WTeO6 (space group R-3) by PBE (remark: doubtful) => low-frequency dielectric constant 36.7
Sb4Se3Te3, sheet, uniaxially strained by +2.25% along a shortest lattice vector, transverse dimensions unchanged by PBE => avg. NN distance r_NN 2.919 Å, thickness d from the bottommost to the topmost atom 7.204 Å, shortest center-to-vertex distance in the Sb coordination polyhedron 2.803 Å, maximum distance from Sb to its first-shell neighbors 3.167 Å
In6AlBN8 (space group P-42m) by GFN1-xTB (tight binding) => wavenumber of the lowest-lying optical phonon at the Brillouin zone centre (negative if imaginary) 72.47 cm^-1
Zn2Hg4S3Te3 (space group P3m1) by Stillinger-Weber (force field) => Voigt–Reuss–Hill shear modulus 17.91 GPa, E_VRH 49.25 GPa, C11 89.80 GPa, C12 53.70 GPa, C13 51.90 GPa, C33 96.69 GPa
CuAuSn8 (space group #21) by r2SCAN => E_f 0.08 eV atom⁻¹
Cs3Bi2Br9 (space group P-3m1), +4.5% uniaxial strain along [1-100], other dimensions held by PBEsol => harmonic average of the effective mass of holes over crystal directions 1.114 mₑ, strain energy per atom 3.647 meV atom⁻¹, uniaxial tensile stress (negative in compression) 0.620 GPa
Ge7Sn (space group #8) by GFN1-xTB (tight binding) => elastic Debye temperature θ_D 269.8 K
SnSi2Ge3 (space group #21), -2% isotropic strain within the (001) plane by PBEsol => maximum distance from Ge to its first-shell neighbors 2.578 Å, strain component in the direction normal to (001) 1.631 %
MgCdZnO3 (space group #156), +1.5% uniaxial deformation along [0001] by PBE => average volume per atom 13.8 A^3/atom
WMo3Se8 (space group #25), +1.5% isotropic strain within the (010) plane by GLLB-SC => calculated direct band gap 1.464 eV
SiGe (space group #62) by Tersoff (force field) => average volume per atom 21.3 A^3/atom
SnSi11 (space group #8), +1.5% isotropic strain within the (001) plane by SevenNet-l3i5 (machine-learned potential) => average volume per atom 21.9 A^3/atom